First-principles data

r2SCAN meta-GGA predicts that In4GaP4Sb (Imm2) has an average electron effective mass of 0.06 m_e. WC gives LuTiNO2 (Imma) an average electron effective mass of 0.47 m_e. r2SCAN+rVV10 predicts that MnI2 (C2/m) (remark: doubtful) has an average electron effective mass of 1.24 m_e. HSE06 hybrid DFT predicts that Cs2NaNF6 (Fm-3m) (under 6 GPa) has an average electron effective mass of 1.39 m_e. vdW-DF-C09 predicts that C3IN (P21/m) (lattice fixed to that of C3BrN) has an average electron effective mass of 0.51 m_e. GGA-PBEsol predicts that CdAlNO (Pmc21) has an average electron effective mass of 0.21 m_e. TM gives AuAlO2 (Pna21) an average electron effective mass of 1.02 m_e. GGA-PBEsol predicts that BiAs3Se6 (P21/m) (under biaxial strain of -1.5% in the (001) plane) (remark: doubtful: it relaxed to a cell whose proportions differ from the given one's by over 8%) has an average electron effective mass of 0.15 m_e. GLLB-SC predicts that SiGeO4 (I-4) (+1.8% shear deformation between [100] and [001]) has an average electron effective mass of 0.62 m_e. mBJ predicts that Ba4Al6O12Te (I-43m) has an average electron effective mass of 0.47 m_e. HSE06 hybrid DFT predicts that CaBi2TiO6 (R3) has an average electron effective mass of 0.87 m_e. GGA-PBEsol gives Cs2SeO3 (P321) (remark: doubtful) an average electron effective mass of 2.15 m_e. r2SCAN-L gives C14H12F4Br2N2 (P21/c) (remark: doubtful: the result may owe much to the strain of another method's geometry) an average electron effective mass of 5.25 m_e. rVV10 gives C8H10N2 (P21/c) (under 6 GPa) (remark: doubtful: the cell isn't fully relaxed) an average electron effective mass of 1.37 m_e. r2SCAN+D3(BJ) predicts that monoclinic tetrathiafulvalene (C6H4S4) (under 0.5 GPa) (remark: doubtful) has an average electron effective mass of 1.26 m_e. HSE06 hybrid DFT predicts that BaC2 (C2/m) (lattice fixed to that of CaC2) (remark: doubtful) has an average electron effective mass of 0.39 m_e. GLLB-SC predicts that Ba2BiTaO6 (C2/m) has an average electron effective mass of 0.59 m_e. DFT-LDA gives TiNBr (R-3m) (under biaxial strain of +1.5% in the (0001) plane) an average electron effective mass of 1.39 m_e. GGA-PBEsol gives Cs4Rb4ZnHgBi4 (C2/m) an average electron effective mass of 0.22 m_e. HSE06 hybrid DFT gives ScIn2GaN4 (Cmmm) an average electron effective mass of 0.17 m_e. r2SCAN meta-GGA predicts that Co8P8Te5Se3 (P1) (under biaxial strain of -1% in the (001) plane) (remark: doubtful: the cell isn't fully relaxed) has an average electron effective mass of 1.30 m_e. GLLB-SC predicts that wurtzite CdTe (P63mc) (+0.8% biaxial strain in the (10-10) plane) has an average electron effective mass of 0.08 m_e. Experiment gives unstrained CdTe (F-43m) an electron mass of 0.11 m_e (density-of-states). GGA-PBEsol predicts that wurtzite AlAs (P63mc) (+1% uniaxial strain along [0001]) has an average electron effective mass of 0.29 m_e. In experiments on unstrained AlAs (zinc blende, F-43m), the electron mass is 0.71 m_e (density-of-states). GGA-PBEsol gives MgAlInSiO6 (R3) an average electron effective mass of 0.35 m_e.